Q: What does MACE-MPA-0 (machine-learned potential) give for ordered AlTa0.5Nb0.5O4 (No. 8) (+2% biaxial strain in the (010) plane)?
A: The energy relative to the unstrained cell is 8.959 meV/atom and the mean in-plane stress, positive in tension is 5.613 GPa.

Q: What does rigid-ion Morse (force field) give for ordered Sn0.25Si0.75O2 (No. 25) (+2% uniaxial strain along [001])?
A: The energy relative to the unstrained cell is 2.121 meV/atom and the uniaxial stress, positive in tension is 2.792 GPa.

Task: estimate the SevenNet-l3i5 (machine-learned potential) result for Cu4Pt (No. 166) (+1% biaxial strain in the (0001) plane).
Answer: energy relative to the unstrained cell 2.533 meV/atom and mean in-plane stress, positive in tension 3.064 GPa

Task: estimate the r²SCAN result for Pt5La (No. 191) (+0.8% uniaxial strain along [1-100]).
Answer: energy relative to the unstrained cell 0.716 meV/atom and uniaxial stress, positive in tension 1.453 GPa

Q: What does r²SCAN give for Ba2TaIrO6 (P4/mmm) (+4.5% biaxial strain in the (001) plane, other dimensions held)?
A: The energy relative to the unstrained cell is 65.34 meV/atom and the mean in-plane stress, positive in tension is 15.56 GPa.

Task: estimate the PET-OMAD-S (machine-learned potential) result for In5AlN6 (P-4m2) (+2.25% biaxial strain in the (001) plane).
Answer: energy relative to the unstrained cell 6.122 meV/atom and mean in-plane stress, positive in tension 2.929 GPa

Q: What does PW91 give for a 2D sheet of GeSSe (+1.5% biaxial strain in its plane)?
A: The energy relative to the unstrained cell is 4.812 meV/atom and the mean in-plane stress, positive in tension is 1.397 N/m.

Q: What does PET-MAD-S 1.6 (machine-learned potential) give for ordered W3Ga0.5Al0.5 (No. 200) (-1.2% uniaxial strain along [110])?
A: The energy relative to the unstrained cell is 1.987 meV/atom and the uniaxial stress, positive in tension is -3.509 GPa.